r2SCAN+rVV10 run on Ba₂LaGeSe₅ (space group No. 36), (001)-oriented surface, terminated by Ba over Se finished: work function = 2.03 eV
r2SCAN run on Zr3GaN (space group Cmcm), (001) surface, ending in Zr over N finished: work function = 3.44 eV